crystal & symmetry & case & method & magnetic moment per atom [Bohr magnetons per atom] \\
\hline
Mn2AlB2 MAB phase & Cmmm & - & MVS & 0.85 \\
Cu$_{4}$Co$_{8}$Sn$_{3}$Si & R-3m & external pressure of 4 GPa & vdW-DF2 & 0.02 \\